Pt2Sn3 in No. 194, substitutional cadmium on the tin site (Cd_Sn) (10-fold site), 16.7% Cd by HSE12s → DOS within ~0.4 eV of E_F 0.256 states/eV per atom